First-principles data

Compound, Space group, System, Method, ΔE_sub [eV]
ordered Hf0.5Zr0.5N, #6, "boron-on-nitrogen substitution (site 1 of 6), 1 in 12", MACE-MPA-0 (machine-learned potential), 1.9
Hf3ZnN, Cmcm, "O substituting for N, 1 in 6", SevenNet-l3i5 (machine-learned potential), -0.8